Computed values

## free-standing (101) slab of tetragonal (P42/nmc) HfO2 with 2 cation layers, indexed on a 3.6 × 3.6 × 5.2 Å cell, with 4 × (O replaced by 2 F) on each face per 45 Å² cell
LDA on r2SCAN+rVV10 geometries results
remark: not checked against measurements
energy of the parent bulk crystal relative to the bulk monoclinic (P21/c) phase: 114.6 meV per cation